Computed values

Q: What does HSE give for the F–Mg complex (F_O–Mg_Hf) in polar orthorhombic hafnia in Pca21 (charge 0, spin 1/2, on the O site with 3 Hf at a mean 2.10 Å, about C1 symmetry, nucleus: Hf with 7 O at 2.02 to 2.24 Å, 2.24 Å from the atom with the most spin) (remark: this charge is never the stable one; the electron may be partly the host's own; the isotropic part lacks core polarization)?
A: The isotropic ¹⁷⁷Hf hyperfine coupling a is -16.0 MHz and the axial ¹⁷⁷Hf hyperfine coupling b (A∥ = a + 2b) is 0.33 MHz.